DFT results

Compound	Space group	System	Theory	Remark	Result
loss of one Cl atom from adsorbed MoCl<sub>4</sub> to the surface, forming MoCl<sub>3</sub>* and Cl*, on Si-terminated Mo<sub>3</sub>Si(110)	-	-	harmonic transition-state theory on r²SCAN+rVV10//rev-vdW-DF2	the same calculation in rev-vdW-DF2 missed its lab check on barriers; it probably has a faster way to split	log10(k<sub>f</sub>/s⁻¹) at 200 °C 11.7; log10(k<sub>f</sub>/s⁻¹) at 300 °C 11.9; log10(k<sub>f</sub>/s⁻¹) at 400 °C 12.1; log10 of the reverse reaction rate per site in s⁻¹ at unit coverages and 300 °C 7.2; log₁₀ of the surface reaction probability per collision from the gas phase at 300 °C 0.0
Mo (molybdenum)	Im-3m	free-standing (111) slab, 0.73 nm thick,, 8 atomic planes, ordered array of 5.8 Cl adatoms per nm² on the upper surface	DFT (r2SCAN)	-	relaxed interlayer spacing d_1,2 (layers numbered from the top) 0.794 angstrom; relaxed interlayer spacing d_2,3 (layers numbered from the top) 0.892 angstrom; relaxed interlayer spacing d_3,4 (layers numbered from the top) 0.834 angstrom
amorphous In-Ga-Zn oxide (In:Ga:Zn = 10:1:1)	-	In atom (bonded to 6 O; 3.93 Å from the defect) at an O vacancy holding one H (charge +1; as H on metal; the missing O was bonded to 3 In and 1 Zn; nearest metals In at 2.1 Å, In at 2.2 Å, Zn at 2.4 Å, In at 2.8 Å and In at 3.4 Å)	LAK on r²SCAN geometries	such values missed their lab check, which had only other elements; a learned potential made the glass	C_Q (e²qQ/h) of ¹¹⁵In -298 MHz
Ba<sub>3</sub>Al<sub>5</sub>	P6<sub>3</sub>/mmc	r2SCAN-optimized geometry	HSE06 + Boltzmann transport with a constant mean free path	not checked against measurements	three-axis-averaged transverse orbital Δρ/ρ(0) at Bℓ = 100 T nm (ℓ the mean free path) 3.1 %; three-axis-averaged transverse orbital Δρ/ρ(0) at Bℓ = 1000 T nm (ℓ the mean free path) 49 %; longitudinal orbital magnetoresistance Δρ/ρ at Bℓ = 100 T nm, averaged over three axes 1.6 %; longitudinal orbital magnetoresistance Δρ/ρ at Bℓ = 1000 T nm, averaged over three axes 20 %
In-Ga-Zn oxide (amorphous, 3:2:1 metal atomic ratio)	-	In atom (bonded to 4 O; to 5 O without the defect; 2.53 Å from the defect) at an O vacancy (charge +2; the missing O was bonded to 3 In and 1 Ga; nearest metals In at 2.1 Å, In at 2.5 Å, In at 2.5 Å, Ga at 2.8 Å and Ga at 3.7 Å)	LAK on r²SCAN geometries	such values missed their lab check, which had only other elements; a learned potential made the glass	C_Q (e²qQ/h) of ¹¹⁵In 224 MHz
Zn/Hf co-substituted AlN in the layered hexagonal phase, kept flat, with cation-site fractions of 4.17% and 4.17%, respectively	-	zero stress, one Al<sub>44</sub>Zn<sub>2</sub>Hf<sub>2</sub>N<sub>48</sub> special quasirandom structure (SQS)	DFT (r2SCAN)	not checked against measurements	lattice parameter a 3.317 angstrom; c-axis lattice parameter 4.195 angstrom
bcc barium	-	r2SCAN-optimized geometry	r²SCAN + Boltzmann transport with a constant mean free path	not checked against measurements; the structure isn't fully relaxed	three-axis-averaged transverse orbital Δρ/ρ(0) at Bℓ = 100 T nm (ℓ the mean free path) 0.55 %; three-axis-averaged transverse orbital Δρ/ρ(0) at Bℓ = 1000 T nm (ℓ the mean free path) 30 %; longitudinal orbital magnetoresistance Δρ/ρ at Bℓ = 100 T nm, averaged over three axes 0.37 %; longitudinal orbital magnetoresistance Δρ/ρ at Bℓ = 1000 T nm, averaged over three axes 17 %
pair of neutral Nb and Rh atoms in vacuum	-	minimum-energy electronic state among those found	scalar-relativistic r²SCAN	-	highest occupied molecular orbital energy at a separation of 0.3 Å -4.94 eV; highest occupied molecular orbital energy at a separation of 0.35 Å -3.68 eV; highest occupied molecular orbital energy at a separation of 0.4 Å -2.34 eV; highest occupied molecular orbital energy at a separation of 0.45 Å -3.75 eV; highest occupied molecular orbital energy at a separation of 0.5 Å -3.89 eV; highest occupied molecular orbital energy at a separation of 0.6 Å -3.07 eV
an isolated pair of neutral Fe and Sb atoms	-	lowest electronic state found, head-on collision, by centre-of-mass energy	scalar-relativistic PBE0	not checked against measurements	minimum internuclear distance at a collision energy of 1 eV 1.928 angstrom; minimum internuclear distance at a collision energy of 3 eV 1.819 angstrom; minimum internuclear distance at a collision energy of 10 eV 1.620 angstrom; minimum internuclear distance at a collision energy of 30 eV 1.385 angstrom; minimum internuclear distance at a collision energy of 100 eV 1.108 angstrom; minimum internuclear distance at a collision energy of 300 eV 0.858 angstrom
monoclinic zirconium dioxide	P2<sub>1</sub>/c	silicon incorporated on the zirconium sublattice (Si<sub>Zr</sub>), spin magnetic moments of 1 and 0 μB in charge states +1 and 0, respectively, metastable in charge state 0	DFT (r2SCAN)	it has rearranged away from the named sites; from an extrapolated curve; such values missed their lab check	relaxation energy in charge state +1, from the equilibrium geometry of charge state 0 1.03 eV; Huang–Rhys factor on the q = +1 potential energy surface, starting from the q = 0 structure 27
a-HfO<sub>2</sub> (6.7 OH/nm²)	-	(1-ethyl-1,4-cyclohexadiene)(ethylbenzene)ruthenium adsorbed, in-plane cell area 1.19 nm²	transition-state theory on optB88-vdW//r²SCAN+rVV10	not checked against measurements; crowded by its periodic images; one patch of a glass that a learned potential made	Arrhenius E<sub>a</sub> for molecular desorption at 250 °C 1.43 eV; log10 k<sub>des</sub> (k<sub>des</sub> in s⁻¹) for desorption of the intact molecule at 150 °C 1.8; log10 k<sub>des</sub> (k<sub>des</sub> in s⁻¹) for desorption of the intact molecule at 250 °C 5.1; log10 k<sub>des</sub> (k<sub>des</sub> in s⁻¹) for desorption of the intact molecule at 350 °C 7.3; log10 k<sub>des</sub> (k<sub>des</sub> in s⁻¹) for desorption of the intact molecule at 450 °C 8.8
a-SiO<sub>2</sub> (4.1 OH/nm²)	-	bis(ethylcyclopentadienyl)ruthenium adsorbed on a full inhibitor layer of pivalic acid (bound by tBuCOOH + OH* → C5H9O2* + H2O; 2.8 per nm²), less one molecule per cell,, in-plane cell area 1.45 nm²	optB88-vdW//r²SCAN+rVV10	not checked against measurements; one patch of a glass that a learned potential made; the slab has a lower form	molecular adsorption energy (negative if bound) -1.29 eV